Simulation summary

* GaAl6NAs6 (space group Imm2): PBE formation energy -0.44 eV per atom